DFT results

According to transition-state theory on RPBE//r2SCAN+rVV10, the etch step (*N)2(*NH)SiF + FNO(g) → (*N)2SiF2 + *NH(NO) (FNO breaking the Si-N back bond (to *NH)) on β-Si₃N₄(0001) terminated with 6.0 NH₂/nm² and 6.0 NH/nm² (surface area of 1.50 nm² per cell) (remark: r2SCAN+rVV10 missed its lab check on barriers; a lower path may exist) has a log10 of the rate of passing over the activation barrier in s⁻¹ per available site, gas reactant at 1 Torr, 25 °C of -37.7, a log10 of the rate of passing over the activation barrier in s⁻¹ per available site, gas reactant at 1 Torr, 250 °C of -21.5 and a log10 of the rate of passing over the activation barrier in s⁻¹ per available site, gas reactant at 1 Torr, 600 °C of -12.7.
According to harmonic transition-state theory on rev-vdW-DF2, the reaction SiCl3CH3* → SiCl2CH3* + Cl* on Si-terminated TiSi(210) (axes b < c < a) (remark: this method missed its lab check on barriers) has a log10(k_1/s⁻¹), forward step, T = 200 °C of 8.8, a log10(k_1/s⁻¹), forward step, T = 300 °C of 9.4, a log10(k_1/s⁻¹), forward step, T = 400 °C of 9.8, a base-10 logarithm of the per-site reverse rate constant in s⁻¹ at 300 °C and unit coverages of -3.0 and a log10 of the reactive sticking coefficient at 300 °C of -1.8.